Computed values

PBE gives orthorhombic YCoO3 (Pnma) a shear modulus of 93 GPa and a Young's modulus of 241 GPa.
r²SCAN gives orthorhombic BiZnS2Cl (Pnma) a net moment of 0.00 μB/atom.
PBE predicts that tetragonal V3B2 (P4/mbm) has a bulk modulus of 257 GPa.
r²SCAN gives monoclinic Li2FeTeO6 (Pc) a density of 4.79 g/cm³ and a cohesive energy of 4.30 eV/atom.